Simulation summary

At the DFT-PBEsol level, CdSiAsP [#24] shows a formation energy from the elements of -0.15 eV atom⁻¹.

According to mBEEF, the (001) surface of YGaF6 [Fm-3m] (16.2 Å film) has an ionisation energy of 9.37 eV.